amorphous 5:1:6 indium-gallium-zinc oxide, O atom (of those within 4 Å) whose 1s level changes most at an O vacancy (charge 0)
functional: r2SCAN ΔSCF
remark: not checked against measurements; a learned potential made the glass; some sites may ionize in a larger cell; some sites include a lasting rearrangement of the glass
chemical shift of the O 1s binding energy with respect to its average in the defect-free film, averaged over the 5 O atoms bound to 1 In and 3 Zn: 0.10 eV

bare (0001)-oriented β-Si3N4 surface, I atom (in H2ISi; bonded to Si, and to Si of the surface) of reacted SiH2I2 (split into H2ISi (on N and Si) and I (on Si)), 0.67 nm⁻² coverage
functional: PBEsol ΔSCF on r2SCAN+rVV10 geometries
remark: not checked against measurements; the surface is metastable, as it has a lower form; other products may be lower
I 3d5/2 XPS chemical shift referenced to the I atom bonded to Si in the free SiH2I2 molecule: -0.12 eV

tetragonal P42/nmc phase of HfO2 with Y (12.5% of cation sites) and Ge (6.25% of cation sites), charge-balanced by vacancies on 3.12% of the O sublattice, unstressed, disorder represented by a single Hf26Y4Ge2O62 quasirandom cell
functional: r2SCAN+rVV10
remark: this method missed its lab check; the tetragonal cell is distorted, and is tetragonal only on average
average clamped static dielectric constant: 30.4
ε_min^S (static, smallest principal value): 26.2
intermediate principal component of the static permittivity tensor (clamped): 32.2
ε_max^S (static, largest principal value): 32.7

WO3 (space group #14), rhodium atom occupying a tungsten lattice site
functional: r²SCAN
nearest-neighbour distance d_NN of Rh (neighbour: O), charge -2: 1.86 Å
off-center displacement of Rh (charge state -2): 0.15 Å
nearest-neighbour distance d_NN of Rh (neighbour: O), charge -3: 1.94 Å
off-center displacement of Rh (charge state -3): 0.19 Å

the aqueous cleavage of the Si-H bond of SiH2(SiH3)-H (a cluster model of silicon) by F⁻ with NH4⁺, 3 further explicit waters, etchant at 1 mol/L, its parts already together, associative path
functional: PBE0-D3(BJ)/SMD//B3LYP-D4
remark: this method missed its lab check; the change with temperature is unreliable
log10 of the reaction rate per bond in 1/s from the Eyring equation at 80 °C with the preassociated etchant complex at 1 M: -1.0

zinc-blende CdTe (space group #216), vacancy on the cadmium sublattice, N↑ − N↓ equivalent to 1 μB at q = -1 and 0 μB at q = -2
functional: HSE
remark: one charge is never the lowest (negative U); such energies were too low in their lab check
vertical emission energy for radiative capture of an electron by the defect in charge state -1: 0.81 eV
vertical optical ionization energy, hole to the valence band, initial charge state -1: 0.70 eV

Ru(0001) with one hcp-bound O atom per four top-layer Ru atoms (2×2 periodicity), C atom (in C13H17HfO; bonded to H, 2 C and Hf; one of 8 alike) of reacted Hf(MeCp)2Me(OMe) (split into C13H17HfO (on O) and CH3 (on Ru)), 0.57 nm⁻² coverage
functional: r2SCAN+rVV10
remark: other products may be lower
r(C-H): 1.08 Å
length of the shortest carbon–carbon bond: 1.41 Å
maximum bond distance r_max(C–C): 1.43 Å
r(C-Hf): 2.51 Å
height z (z = 0 at the top heavy atom of the adsorbate-free surface): 4.0 Å

Ta (space group #136), one sulfur atom captured by a single vacancy, lowest-energy Ta site, S coordinated by 8 Ta
functional: r²SCAN
nearest S–Ta separation: 2.56 Å
off-centre distance of sulfur from the closest ideal tantalum site (vacated): 0.70 Å

(101)-oriented alpha-cristobalite SiO2 with 4.9 Q3 Si-OH surface sites per nm², band of the O-H stretch of weakly hydrogen-bonded OH bonded to Si (the higher in wavenumber of 2 such; 2 modes per cell) at the reacting site before the step O-H* + Si(nPr)Cl3 → O-SiCl3* + C3H8, supercell cross-section 1.6 nm²
functional: GGA-PBEsol
remark: not checked against measurements
I_IR per cell (E ⊥ surface): 3.4 km/mol

periclase (MgO), pair made of a scandium atom occupying a magnesium lattice site and a gallium atom occupying a magnesium lattice site, charge +1, spin 1/2, about C2v symmetry, nucleus: O with 5 Mg at 2.07 to 2.13 Å and 1 Ga at 2.17 Å, 2.17 Å from the atom with the most spin, mean of 2 alike
functional: HSE
remark: this charge is never the stable one
¹⁷O isotropic hyperfine coupling constant: -119 MHz
axial component of the ¹⁷O hyperfine tensor, (A∥ − A_iso)/2: -11.9 MHz
quadrupolar coupling constant χ of oxygen-17: -1.19 MHz
asymmetry parameter η: 0.07
spin density integrated over the atom's Voronoi cell: 0.082 electrons
l = 0 projected spin population in the atom's PAW sphere: 0.013 electrons

aqueous reaction of water with the SiO2 model cluster Si(OH)2F-OSi(OH)3 that breaks the Si–O bond, associative mechanism, in pure water, 4 extra water molecules treated explicitly
functional: ωB97M-V/SMD//B3LYP-D4
remark: this method missed its lab check
electronic energy of the reactant complex relative to the isolated reactants: -73.0 kJ mol⁻¹
ΔE_elec of TS1 (Si-O formation) vs. separated reactants: -50.2 kJ mol⁻¹
ΔE_el (separated reactants → INT1 adduct): -54.1 kJ mol⁻¹
electronic energy of the second transition state (hydrogen transfer) with respect to the isolated reactants: -28.1 kJ mol⁻¹
E_elec rel. to isolated reactants (2nd intermediate, adduct): -34.7 kJ mol⁻¹
relative electronic energy of TS3 (H transfer, separated reactants set to zero): -26.5 kJ mol⁻¹

SrTiO3 (space group #221), mode I cleavage on (110), cubic perovskite structure, cleavage dividing the atoms of one atomic plane between the two halves, O-terminated on both surfaces
functional: r2SCAN+rVV10 on r2SCAN geometries
remark: not checked against measurements; in r2SCAN the structure is unstable, or nearly so, even before it's strained; may depend on the slab's thickness
ideal work of separation to form two surfaces relaxed with (1×1) periodicity: 2.97 J/m²

elementary step PtF3* + * → PtF2* + F* on Pt(111)
functional: rev-vdW-DF2
remark: this method missed its lab check
activation energy (E_a) relative to the adsorbed reactant state: 0.92 eV

rearranged form of bare monoclinic HfO2(001), then modified (added HCl: 0.9 per nm²), recoil ejection of Hf from the surface, θ = 0° kick along the outward normal to Hf, 17.58 eV, anchored by 5 Hf-O and 1 Hf-Cl bonds, 1.97 Å below the highest atom, 1.06 nm² cell, 0 K, single trajectory
functional: r2SCAN molecular dynamics
remark: may be off, as the trajectory didn't conserve energy well
increase in potential energy at t = 11.8 fs: 1.56 eV
increase in potential energy at t = 25.3 fs: 3.61 eV
increase in potential energy at t = 38.8 fs: 5.08 eV
increase in potential energy at t = 53.8 fs: 6.53 eV
increase in potential energy at t = 68.8 fs: 7.93 eV
increase in potential energy at t = 88.3 fs: 10.06 eV

bare (111)-oriented bixbyite In2O3 surface, etch step *InF + HF(g) → *InF-F + H (on 1 O) (HF splitting its H-F bond; once the site has reacted with 1 HF), supercell cross-section 1.78 nm²
functional: RPBE//r2SCAN+rVV10
remark: not checked against measurements
reactant adsorption energy (negative if bound): -0.57 eV
reaction energy ΔE_r (product relative to isolated reactants): -0.59 eV

ordered Hf0.5Zr0.5O2 (space group #7), pair made of a nitrogen atom occupying an oxygen lattice site and a gallium atom occupying a hafnium lattice site, polar orthorhombic phase, Hf and Zr in alternate (001) planes, charge +1, spin 1/2, on the O site with 2 Hf and 1 Zr at a mean 2.11 Å, about C1 symmetry, nucleus: O with 1 Hf at 2.11 Å, 2 Zr at 2.11 to 2.23 Å and 1 Ga at 2.15 Å, 2.97 Å from the atom with the most spin
functional: r2SCAN on HSE06 geometries
quadrupolar coupling constant χ of oxygen-17: -1.68 MHz
spin density integrated over the atom's Voronoi cell: 0.005 electrons

one S atom on free-standing monolayer h-BN with a single B vacancy, where it lands
functional: r2SCAN+rVV10
distance along the surface normal from the sheet mid-plane: 1.08 Å
net Bader charge of sulfur: 1.19 e
S magnetic moment integrated in the PAW sphere: 0.31 μ_B
minimum S(guest)–N(sheet) distance: 1.67 Å
greatest distance by which a membrane atom is displaced: 0.83 Å
net spin magnetisation: 1 μ_B

RuAl (space group #221), Rh solute, Δμ_i ≤ 0 and vacancy E_f ≥ 0 as the only bounds on the rich limits, no limits from other compounds
functional: PBEsol on r2SCAN geometries
remark: the same calculation in r2SCAN missed its lab check; this route is in doubt
Q (V_Al mechanism, equilibrium, Ru-rich, from the most stable site): 7.60 eV
Q (V_Al mechanism, equilibrium, Al-rich, from the most stable site): 11.36 eV

CH3CH2I adsorbed on Rh(111) precovered with 2.5 Me-amd per nm², 1.57 nm² cell, Me-amd: N,N'-dimethylacetamidinate
functional: optB88-vdW//rev-vdW-DF2
remark: the same calculation in rev-vdW-DF2 missed its lab check on clean surfaces
energy of adsorption (negative = exothermic): -1.10 eV

amorphous 1:2:1 indium-gallium-zinc oxide, H atom (of a hydroxyl; nearest O at 0.984 and 1.85 Å; its O has Ga at 1.89 Å (which has 4 O), Ga at 1.97 Å (5 O)) at interstitial H (charge +1; as a hydroxyl; nearest metals Ga at 2.3 Å, Ga at 2.4 Å, In at 2.8 Å, Ga at 2.9 Å and In at 3.0 Å)
functional: LAK on r2SCAN geometries
remark: such values missed their lab check, which had only other elements; a learned potential made the glass; includes a lasting rearrangement of the glass
²H quadrupole coupling constant C_Q: 0.235 MHz
electric field gradient asymmetry parameter: 0.16

amorphous 3:1:2 indium-gallium-zinc oxide, O atom (bonded to 2 In and 2 Zn; 2.96 Å from the defect) at an O vacancy (charge 0; the missing O was bonded to 2 In, 1 Ga and 1 Zn; nearest metals In at 1.7 Å, Ga at 1.8 Å, In at 2.7 Å, Zn at 2.7 Å and Ga at 3.6 Å)
functional: r²SCAN
remark: such values missed their lab check; a learned potential made the glass
C_Q(¹⁷O): -3.99 MHz
electric field gradient asymmetry parameter: 0.57

C on O's site with added H near the interface of amorphous Al2O3 on amorphous InGaZnO4, 6.9 Å into the amorphous InGaZnO4 from interface 1
functional: HSE
remark: one site in one model; includes a wider rearrangement of the stack; an unsure charge correction; the passivant doesn't stay bonded at the defect; its depth differs with its charge; not checked against measurements
H dissociation energy to interstitial H 4.7 Å into a-InGaZnO4, E_F at the VBM of a-InGaZnO4: -0.20 eV
E_b(H) referenced to H interstitial 4.7 Å inside a-InGaZnO4, bound > 0, E_F = midgap of a-InGaZnO4: -0.20 eV
H dissociation energy to interstitial H 4.7 Å into a-InGaZnO4, E_F at the CBM of a-InGaZnO4: -0.20 eV

amorphous In-Zn oxide (In:Zn = 1:5), O atom (of a hydroxyl; neighbours Zn at 1.93 Å (which has 4 O), Zn at 1.97 Å (4 O); H at 0.982 Å; 0.98 Å from the defect) at interstitial H (charge +1; as a hydroxyl; nearest metals Zn at 2.4 Å, Zn at 2.6 Å, Zn at 2.6 Å, Zn at 2.8 Å and Zn at 2.9 Å)
functional: r²SCAN
remark: not checked against measurements; a learned potential made the glass; includes a lasting rearrangement of the glass; without the cell's charged background, about 0.2 eV higher per unit of positive charge; with the core hole its sign may differ
O 1s binding energy shift in the initial-state approximation, relative to the O mean in the pristine film: 0.01 eV
initial-state oxygen 1s core-electron binding energy minus that of the same atom without the defect: -0.11 eV

shorted MIM capacitor with Ni(001) electrodes and a tetragonal (P42/nmc) ZrO2(100) dielectric, 8-cation-layer film on the polar-phase lattice, indexed pseudocubically, 4-fold axis in the plane parallel to the polar phase's long axis, fcc Ni coherently strained to the film, sharp interfaces, monodomain
functional: PBEsol on r2SCAN+rVV10 geometries
remark: not checked against measurements
energy difference ΔE with respect to the equivalent polar-film capacitor: 55 meV per formula unit
ΔE_interfaces+field relative to the polar capacitor: 0.18 J/m²

Ta2C (space group #164), magnesium atom occupying a tantalum lattice site
functional: r²SCAN
Mg Bader charge: 1.62 e
μ(Mg): 0 μ_B
relaxation volume: 0.6 Å3
nearest Mg–C separation: 2.29 Å

Si(110) surface with each topmost Si atom bonded to one H atom, etch step (*Si)(*SiH)2Si• + PF5(g) → (*Si)(*SiH)2SiF + PF4(g) (the dangling bond taking F from PF5), supercell cross-section 1.25 nm²
functional: transition-state theory on HSE06-D3(BJ)//r2SCAN+rVV10 with a ωB97M-V cluster correction
remark: r2SCAN+rVV10 missed its lab check on barriers; semilocal DFT tends to lower or remove radicals' barriers
common logarithm of the rate in s⁻¹ per empty site for crossing the barrier from the gas at 1 Torr and 25 °C: -7.2
common logarithm of the rate in s⁻¹ per empty site for crossing the barrier from the gas at 1 Torr and 250 °C: -3.6
common logarithm of the rate in s⁻¹ per empty site for crossing the barrier from the gas at 1 Torr and 600 °C: -1.4
log₁₀ of the surface reaction rate constant k (s⁻¹) from the adsorbed state at 25 °C: 3.0

a-Al2O3 on a-SiO2, O atom (bonded to 1 Si at 1.60 Å and 1 Al at 1.76 Å with an angle of 131°; 5.1 Å from the defect's centre; 0.5 Å into the amorphous Al2O3 from the interface) at an O vacancy (charge 0; 2.6 Å into the amorphous Al2O3 from the interface) in a stack
functional: PBEsol ΔSCF on HSE06 geometries
remark: atoms' shifts narrowly missed their lab check; one small model of the interface
O 1s CLS vs. mean BE inside defect-free a-Al2O3: -0.52 eV
initial-state contribution to the O 1s core-level shift relative to the mean line position inside defect-free amorphous Al2O3: -0.67 eV
final-state relaxation component of the oxygen 1s photoemission shift from the average line inside the amorphous Al2O3 before the defect is introduced: 0.15 eV

interstitial N inside the layer in free-standing monolayer InSe
functional: dielectric-dependent range-separated hybrid r2SCAN
equilibrium charge state at midgap: 0.00 e
highest thermodynamically stable charge state: 1 e
lowest thermodynamically stable charge state: -1 e

gaseous Y(vinyl)3, name: trivinylyttrium
functional: binary-encounter-Bethe (BEB) theory on G0W0 levels//ωB97X-D3(BJ)
remark: not checked against measurements
total electron-impact ionization cross section at 10 eV: 0.432 Å²
total electron-impact ionization cross section at 12 eV: 2.15 Å²
total electron-impact ionization cross section at 15 eV: 4.89 Å²
total electron-impact ionization cross section at 20 eV: 9.53 Å²
total electron-impact ionization cross section at 30 eV: 15.8 Å²
total electron-impact ionization cross section at 50 eV: 20.5 Å²

a-InGaZnO4 (6.9 OH/nm²), band of the antisymmetric Si-H stretch of SiH2 bonded to two O (one mode per cell) at the reacting site after the step O-SiH3* + H2O → O-SiH2(OH)* + H2 (earlier: SiH3(NiPr2) binds at O-H and loses NiPr2 as HNiPr2), supercell cross-section 1.2 nm²
functional: r2SCAN+rVV10
remark: not checked against measurements; one small patch, and a learned potential made the glass; the product may have lower forms
I_IR per cell (E ⊥ surface): 69 km/mol

gaseous Cr(C6H6)(CO)3, name: (benzene)tricarbonylchromium
functional: B2GP-PLYP-D3(BJ)//ωB97X-D3(BJ)
remark: not checked against measurements; the double hybrid and the other functionals disagree
vertical IE: 8.15 eV
ionization energy (adiabatic): 8.03 eV

free-standing (111) slab of polar orthorhombic (Pca21) HfO2 with 6 cation layers, polar axis c, with 1 × (OH⁻ added on the positive face and H⁺ added on the negative face), doped with 1 Si for Hf per 45 Å² cell, dopants in the outermost cation layer at the polarization's negative face
functional: PBEsol on r2SCAN+rVV10 geometries
remark: the same calculation in r2SCAN+rVV10 missed its lab check; includes a lasting rearrangement of the host
seg. energy vs. mid-slab position (negative = favourable): -1.229 eV per Si